elementary step HCl* → Cl* + H* on the Al-terminated RuAl(100) surface bearing 5.6 pre-adsorbed Cl per nm², 1.07 nm² cell; harmonic transition-state theory on optB88-vdW//rev-vdW-DF2 (remark: the same calculation in rev-vdW-DF2 missed its lab check on clean surfaces' barriers; an adsorbed state may be short-lived; the search may have missed a lower arrangement of the layer); log10(k_1/s⁻¹), forward step, T = 200 °C 9.2; log10(k_1/s⁻¹), forward step, T = 300 °C 9.9; log10(k_1/s⁻¹), forward step, T = 400 °C 10.4
clean rutile SnO2 (110) surface, ordered monolayer of the carboxylic acid C12H25NO2 (R-COOH → RCOO* + H*, R = 11-aminoundecyl, H* on a surface anion), 4.66 molecules per nm², 2 per cell; rev-vdW-DF2 (remark: not checked against measurements; sensitive to the slab's thickness; not every molecule is bonded to the surface; protons moved, so the layer isn't quite the equation's product); average reaction energy per adsorbate (uncoated surface and gas as reference, negative = favourable) -2.77 eV; grafting energy per unit area from the vapour onto the ungrafted surface (negative = favourable) -12.9 eV/nm²